At the DFT (r2SCAN) level, a Zn atom (bonded to 4 O; 3.02 Å from the defect) at an O vacancy holding two H (charge 0; as two H on metals; the missing O was bonded to 2 In and 1 Ga; nearest metals Ga at 1.7 Å, In at 2.0 Å, In at 2.4 Å, Ga at 3.3 Å and Zn at 3.8 Å) in amorphous InGaZnO4 of low density (4.75 g/cm³) (remark: not checked against measurements; a learned potential made the glass; with the core hole its sign may differ) shows an initial-state Zn 1s binding-energy shift (relative to its element's mean in the defect-free film) of -0.01 eV and an initial-state Zn 1s binding-energy shift (relative to the same atom without the defect) of 0.11 eV.
At the DFT (r2SCAN) level, a Zn atom (bonded to 4 O; 3.26 Å from the defect) at interstitial H (charge -1; as a hydroxyl; nearest metals Zn at 2.5 Å, Zn at 2.7 Å, Zn at 2.8 Å, Ga at 2.9 Å and Ga at 3.0 Å) in amorphous GaZnO_x (Ga/Zn = 1/2) (remark: not checked against measurements; a learned potential made the glass; it may ionize in a larger cell; metals trap two of the electrons, and in HSE06 such forms are almost never as stable as charge +1; without the cell's charged background, about 0.2 eV higher per unit of positive charge; with the core hole its sign may differ) shows an initial-state Zn 1s binding-energy shift (relative to its element's mean in the defect-free film) of 0.22 eV and an initial-state Zn 1s binding-energy shift (relative to the same atom without the defect) of 0.02 eV.
At the DFT (r2SCAN) level, a Zn atom (bonded to 5 O; 3.45 Å from the defect) at an O vacancy (charge +2; the missing O was bonded to 2 In and 2 Zn; nearest metals Zn at 2.0 Å, Zn at 2.4 Å, In at 2.4 Å, In at 2.7 Å and Zn at 3.0 Å) in a-InGaZnO (In:Ga:Zn = 5:1:6) (remark: not checked against measurements; a learned potential made the glass; without the cell's charged background, about 0.2 eV higher per unit of positive charge; with the core hole its sign may differ) shows an initial-state Zn 1s binding-energy shift (relative to its element's mean in the defect-free film) of -0.20 eV and an initial-state Zn 1s binding-energy shift (relative to the same atom without the defect) of -0.10 eV.
At the DFT (r2SCAN) level, a Zn atom (neighbours O at 1.87, 1.92, 2.00 and 2.02 Å; nearest metal Zn at 2.86 Å; 2.52 Å from the defect) at interstitial H (charge +1; as a hydroxyl; nearest metals Zn at 2.5 Å, In at 2.5 Å, Zn at 2.7 Å, In at 2.8 Å and Ga at 3.5 Å) in amorphous In-Ga-Zn oxide (In:Ga:Zn = 3:1:2) (remark: not checked against measurements; a learned potential made the glass; includes a lasting rearrangement of the glass; without the cell's charged background, about 0.2 eV higher per unit of positive charge; with the core hole its sign may differ) shows an initial-state Zn 1s binding-energy shift (relative to its element's mean in the defect-free film) of 0.46 eV and an initial-state Zn 1s binding-energy shift (relative to the same atom without the defect) of 0.44 eV.
At the DFT (r2SCAN) level, a Zn atom (bonded to 3 O; to 4 O without the defect; 3.63 Å from the defect) at an O vacancy holding one H (charge -1; as H on metal; the missing O was bonded to 2 In and 1 Zn; nearest metals In at 1.9 Å, Zn at 2.1 Å, In at 2.2 Å, In at 3.2 Å and Zn at 3.6 Å) in amorphous InZnO_x (In/Zn = 1/1) (remark: not checked against measurements; a learned potential made the glass; the structure isn't a minimum in HSE06; it may ionize in a larger cell; metals trap two of the electrons, and in HSE06 such forms are almost never as stable as charge +1; without the cell's charged background, about 0.2 eV higher per unit of positive charge; with the core hole its sign may differ) shows an initial-state Zn 1s binding-energy shift (relative to its element's mean in the defect-free film) of 0.43 eV and an initial-state Zn 1s binding-energy shift (relative to the same atom without the defect) of 0.06 eV.
At the DFT (r2SCAN) level, a Zn atom (neighbours O at 1.82, 1.84 and 1.96 Å; nearest metal Zn at 2.68 Å; 2.73 Å from the defect) at an O vacancy (charge +2; the missing O was bonded to 1 In and 3 Zn; nearest metals In at 2.1 Å, Zn at 2.3 Å, Zn at 2.7 Å, Zn at 3.1 Å and Zn at 3.2 Å) in amorphous InZnO_x (In/Zn = 1/3) (remark: not checked against measurements; a learned potential made the glass; without the cell's charged background, about 0.2 eV higher per unit of positive charge; with the core hole its sign may differ) shows an initial-state Zn 1s binding-energy shift (relative to its element's mean in the defect-free film) of 0.99 eV and an initial-state Zn 1s binding-energy shift (relative to the same atom without the defect) of 1.30 eV.
According to DFT (r2SCAN), a Zn atom (bonded to 4 O; 2.92 Å from the defect) at an O vacancy holding one H (charge -1; as H on metal; the missing O was bonded to 2 Ga and 2 Zn; nearest metals Ga at 1.3 Å, Zn at 1.8 Å, Zn at 2.1 Å, Zn at 3.2 Å and Zn at 3.4 Å) in amorphous GaZnO_x (Ga/Zn = 1/1) (remark: not checked against measurements; a learned potential made the glass; metals trap two of the electrons, and in HSE06 such forms are almost never as stable as charge +1; without the cell's charged background, about 0.2 eV higher per unit of positive charge; with the core hole its sign may differ) has an initial-state Zn 1s binding-energy shift (relative to its element's mean in the defect-free film) of 0.17 eV and an initial-state Zn 1s binding-energy shift (relative to the same atom without the defect) of -0.23 eV.
At the DFT (r2SCAN) level, a Zn atom (bonded to 5 O; 2.45 Å from the defect) at interstitial H (charge -1; as a hydroxyl; nearest metals Zn at 2.4 Å, In at 2.7 Å, In at 2.8 Å, Ga at 2.8 Å and Ga at 3.0 Å) in a-InGaZnO (In:Ga:Zn = 1:3:2) (remark: not checked against measurements; a learned potential made the glass; it may ionize in a larger cell; metals trap two of the electrons, and in HSE06 such forms are almost never as stable as charge +1; without the cell's charged background, about 0.2 eV higher per unit of positive charge; with the core hole its sign may differ) shows an initial-state Zn 1s binding-energy shift (relative to its element's mean in the defect-free film) of -0.11 eV and an initial-state Zn 1s binding-energy shift (relative to the same atom without the defect) of 0.30 eV.
According to DFT (r2SCAN), a Zn atom (bonded to 4 O; 3.55 Å from the defect) at an O vacancy (charge 0; the missing O was bonded to 1 Ga and 3 Zn; nearest metals Zn at 1.3 Å, Zn at 1.6 Å, Zn at 1.8 Å, Ga at 2.3 Å and Zn at 3.3 Å) in amorphous GaZnO_x (Ga/Zn = 1/5) (remark: not checked against measurements; a learned potential made the glass; with the core hole its sign may differ) has an initial-state Zn 1s binding-energy shift (relative to its element's mean in the defect-free film) of -0.21 eV and an initial-state Zn 1s binding-energy shift (relative to the same atom without the defect) of -0.21 eV.
At the DFT (r2SCAN) level, a Zn atom (neighbours O at 2.03, 2.06, 2.14 and 2.16 Å; H at 1.64 Å; nearest metal Zn at 2.62 Å; 1.64 Å from the defect) at interstitial H (charge -1; as H on metal; nearest metals Zn at 1.6 Å, Zn at 1.7 Å, Zn at 2.7 Å, Zn at 2.7 Å and Zn at 2.8 Å) in amorphous InZnO_x (In/Zn = 1/5) (remark: not checked against measurements; a learned potential made the glass; usually not the lowest form at this charge; without the cell's charged background, about 0.2 eV higher per unit of positive charge; with the core hole its sign may differ) shows an initial-state Zn 1s binding-energy shift (relative to its element's mean in the defect-free film) of 0.44 eV and an initial-state Zn 1s binding-energy shift (relative to the same atom without the defect) of -0.16 eV.
At the DFT (r2SCAN) level, a Zn atom (bonded to 3 O; to 4 O without the defect; 2.54 Å from the defect) at interstitial H (charge -1; as a hydroxyl; nearest metals Ga at 2.4 Å, Zn at 2.5 Å, Zn at 2.5 Å, Ga at 2.8 Å and In at 3.0 Å) in amorphous In-Ga-Zn oxide (In:Ga:Zn = 1:4:1) (remark: not checked against measurements; a learned potential made the glass; it may ionize in a larger cell; metals trap two of the electrons, and in HSE06 such forms are almost never as stable as charge +1; without the cell's charged background, about 0.2 eV higher per unit of positive charge; with the core hole its sign may differ) shows an initial-state Zn 1s binding-energy shift (relative to its element's mean in the defect-free film) of 0.10 eV and an initial-state Zn 1s binding-energy shift (relative to the same atom without the defect) of 0.36 eV.
At the DFT (r2SCAN) level, a Zn atom (bonded to 4 O; 1.89 Å from the defect) at an O vacancy holding one H (charge -1; as H on metal; the missing O was bonded to 4 Zn; nearest metals Zn at 1.9 Å, Zn at 2.1 Å, Zn at 2.1 Å, Zn at 2.8 Å and Zn at 3.0 Å) in a-InGaZnO (In:Ga:Zn = 1:1:4) (remark: not checked against measurements; a learned potential made the glass; it may ionize in a larger cell; metals trap two of the electrons, and in HSE06 such forms are almost never as stable as charge +1; without the cell's charged background, about 0.2 eV higher per unit of positive charge; with the core hole its sign may differ) shows an initial-state Zn 1s binding-energy shift (relative to its element's mean in the defect-free film) of 0.30 eV and an initial-state Zn 1s binding-energy shift (relative to the same atom without the defect) of 0.27 eV.